Calculated properties

bare (110) face of GaP, reaction Ga(CH3)3(g) → Ga(CH3)2* + CH3* (dissociative adsorption; Ga(CH3)2 goes to the P atom and CH3 to the Ga atom) at two bonded surface atoms (bare Ga and bare P), 1.25 nm² supercell
functional: r2SCAN+rVV10
remark: charges from the smooth valence density
total Bader charge of the atoms that came from the gas (with the products adsorbed): 0.03 e

amorphous Al2O3 with 7.2 OH per nm², reaction O-H* + Si3H8 → O-SiH(SiH3)2* + H2, 1.11 nm² cell
functional: ωB97M-V//r2SCAN+rVV10
remark: r2SCAN+rVV10 missed its lab check on barriers; a higher saddle may lie on the way; one patch of a glass that a learned potential made; other bonds change too; the slab has a lower form
ETS − E(separated reactants): 0.30 eV